First-principles data

| formula | symmetry | case | functional | remark | result | experiment |
|---|---|---|---|---|---|---|
| Tl₂ReO₃F₃ | P3m1 | - | r²SCAN+rVV10 | - | maximum zone-center phonon frequency without the nonanalytic correction 961 cm^-1; frequency of the most intense Raman mode in the 120–400 cm⁻¹ range 376 cm^-1; scattering efficiency S of the strongest band at Raman shifts from 120 to 400 cm⁻¹ 427.3 10⁻⁹ per cm and steradian; fraction of the full spectrum's integrated Raman intensity due to the strongest line from 120 to 400 cm⁻¹ 26 %; Raman efficiency summed over all non-longitudinal modes between 120 and 400 cm⁻¹ 505.2 10⁻⁹ per cm and steradian | - |
| TaW₂C₂ | R3̄m | - | r²SCAN | - | B0 337 GPa | - |
| BaThP₂ | R3̄m | temperature: 600, bands: hse06, carriers: electrons, doping: 19 | strained cells' stresses (r²SCAN) | - | longitudinal elastic constant cl (input to AMSET) 121 GPa | - |
| Sr₂Te₅Cl₂ | Cmcm | wavelength: 633, thickness: 10 | r²SCAN, from the optical spectrum | - | Drude plasma frequency 6.77 eV | - |
| CoGe₂ | Fm3̄m | - | G₀W₀@r²SCAN | - | G0W0 quasiparticle lifetime of electrons 2 eV above the Fermi level 10.5 fs; electron IMFP at 2 eV (G0W0) 6.9 nm; electron IMFP at 5 eV (G0W0) 3.1 nm; hot-hole lifetime at 2 eV (G0W0) 3.0 fs; inelastic mean free path (IMFP) of 2 eV holes from G₀W₀ 1.2 nm | - |
| SnBi₂Sb₂ | P3m1 | wavelength: 633, thickness: 10 | r²SCAN+rVV10 | - | smallest eigenvalue of the plasma frequency tensor 3.00 eV; principal plasma energy ratio ħω_p,mid/ħω_p,max 1; reflectivity R(λ = 633 nm) 87 %; −Re(ε)/Im(ε) at a wavelength of 633 nm 2.05; lightness L* 95; CIELAB red–green component 0.00 | - |
| YMnCo₄ | F4̄3m | (331)-oriented surface | r²SCAN | - | surface energy σ 1.97 J/m² | - |
| GeSbTe₃ | R3m | (0001)-oriented surface | r²SCAN+rVV10 | - | surface energy σ 0.19 J/m² | - |
| NaZrSe₂ | R3̄m | - | r²SCAN | - | modulus of elasticity in shear 33 GPa; E 83 GPa | - |
| BaLaTaVO₆ | Pc | - | r²SCAN+U | - | B0 148 GPa | - |
| KBaBiHgO₆ | F4̄3m | - | r²SCAN, from the Fermi surface | - | average plasma frequency ωp 3.05 eV | - |
| langbeinite-type Cs₂Ni₂Mo₃O₁₂ | - | - | r²SCAN+U | the magnetic order is undecided | maximum on-site magnetic moment 1.73 μ_B; net magnetization 0.00 T; FM stabilisation energy against the most favourable competing order -1 meV per magnetic atom | - |
| Al₂CS | P3̄m1 | temperature: 300, mass of: C, mass: 32.0 | Boltzmann equation in r²SCAN+rVV10, with C's mass set to 32 | - | share of κ_lat due to interband phonon tunnelling at 300 K (r2SCAN, Boltzmann equation, mass substitution on one element) 0.18 %; relative weight of four-phonon processes in the scattering of heat-conducting phonons at 300 K after changing the mass of one atomic species (r2SCAN Boltzmann transport) 2.9 %; phonon MFP at 50% κL accumulation at 300 K from the r2SCAN BTE with the atomic mass of one element modified 222.9 nm; κph,a (300 K, r2SCAN BTE, modified mass for one atomic species) 87.15 W/(m·K); phonon thermal conductivity along the b axis at T = 300 K from r²SCAN Boltzmann transport calculations with the mass of one atomic species modified 87.15 W/(m·K); κph ∥ c (300 K, phonon BTE, DFT-r2SCAN, modified mass for one element) 3.40 W/(m·K) | - |
| Be₂GeO₄ | Pnma | - | HSE06 | - | calculated minimum direct band gap 6.14 eV | - |
| zinc-blende CdS | F-43m | temperature: 300 | Boltzmann equation in PET-MAD, on a structure that the potential relaxed and DFT didn't | - | average phonon thermal conductivity at 300 K from Boltzmann transport with an ML potential 13.81 W/(m·K); lattice contribution to the thermal conductivity at 300 K, maximum over all directions (Boltzmann transport, machine-learnt potential) 13.81 W/(m·K); min. principal κL (300 K, BTE, MLIP) 13.81 W/(m·K); ratio of maximum to minimum directional lattice thermal conductivity at 300 K from the Boltzmann transport equation with a machine learning interatomic potential 1.00; directionally averaged lattice thermal conductivity κL of the isotopically pure crystal at 300 K from the phonon BTE with an ML potential 14.50 W/(m·K); mean ratio of phonon linewidth to phonon frequency at 300 K from the Boltzmann equation with MLIP force constants 1.02 % | CdS (P63mc): thermal conductivity 0.2 W/(cm K), or 20 W/(m K) (300 K) |
| TlBiTe₂ | P6₃/mmc | - | derived from perturbation theory for the dielectric response (r²SCAN) | - | largest principal refractive index 4.59; average Bi BEC 6.51 e | - |
| Sr₄PtAs₂ | I4̄2d | - | HSE06 | - | magnetization M 0.00 μB per atom | - |
| TiRuIr₆ | Fm3̄m | - | r²SCAN, from the optical spectrum | - | Drude plasma frequency 7.47 eV | - |
| Dy₃ScAlS₇ | P6₃ | without spin polarization | r²SCAN+rVV10 | - | mass density 4.63 g/cc; Fermi-level density of states 0.326 per eV per atom | - |
| KAsP₂O₇ | P1̄ | - | r²SCAN | - | modulus of elasticity in shear 13 GPa; E 30 GPa | - |
| Al20Si4P15 | Pmma | - | r²SCAN | - | B0 88 GPa | - |
| Lu₃SnSe₂ | Immm | - | r²SCAN | - | resistivity ρ at 300 K 24.3 uOhm cm | - |
| MgSb₃ | Im3̄m | - | r²SCAN+rVV10 | - | magnetization M 0.00 μB per atom | - |
| Ca₄Pd | I4/mmm | - | r²SCAN | - | modulus of elasticity in shear 14 GPa; E 34 GPa | - |